Simulation summary

When the Nᵢ-Oᵢ associate in Si-I (charge -1, Cs symmetry, atom: the defect's O, with 2 Si as neighbours) is calculated with r²SCAN, the angle between two O–Si bonds at the central oxygen atom is 143 deg.
We ran r²SCAN on the O_N-P_Si associate in β-Si₃N₄ (charge 0, Cs symmetry, atom: the defect's O, with 2 Si as neighbours) and found that its angle between two O–Si bonds at the central oxygen atom is 131 deg.